First-principles data

With rev-vdW-DF2, we obtain for the reaction Ir(cyclo[CH2CHCHCHCHCH])(MeCp)* → Ir(MeCp)* + cyclo[CH2CHCHCHCHCH]* on Ir(111) (remark: the barrier may be far too high, as the path may not begin at the reactant's lowest pose) a transition-state Ir–C bond length for the bond being broken of 2.55 angstrom, a modulus of the imaginary harmonic frequency of the transition structure on a rigid slab of 131 cm⁻¹, a net Bader charge on the adsorbate in the activated complex of 0.11 e and a ZPE(TS) − ZPE(reactant state) of 0.03 eV.